{"formula": "AgCu3", "sg": "P4/nmm", "case": "(100) face, 8.2 Å slab", "xc": "DFT-PBEsol", "vacuum work function [eV]": 4.50}
{"formula": "YScAg4", "sg": "P4/mmm", "xc": "DFT (LDA)", "calculated band gap [eV]": 0.00}
{"formula": "Fe5PtPd4", "sg": "P4/mmm", "case": "(101) surface, 10.6 Å film", "xc": "DFT-HSE06", "remark": "doubtful: the run may have ended in a false, metastable or unconverged electronic or spin state", "electronic DOS in a window of about ±0.2 eV centered on the Fermi energy [states/eV per atom]": 0.311, "spin polarisation near the Fermi level [%]": -32.46, "largest single-site spin moment (m_max) [μB]": 3.655}
{"formula": "Mg9LaY2", "sg": "C2/m", "case": "V_{Mg}^{0} (site 1 of 3), 36 atoms per supercell", "xc": "DFT-PBEsol", "electronic DOS in a window of about ±0.4 eV centered on the Fermi energy [states/eV per atom]": 0.943}